We ran r2SCAN+U ΔSCF on Lu2Ca2O5 (#166) and found that its Stokes shift of Eu²⁺ is 0.54 eV.